First-principles data

formula; space group; case; method; surface energy γ [J m⁻²]
CoPt2Ni3; Cm; (010) surface, 3.9 Å film; DFT (PBEsol); 2.48